Simulation summary

## C3H3KN10O2 (space group No. 2)
hybrid DFT (HSE06) results
calculated band gap: 4.11 eV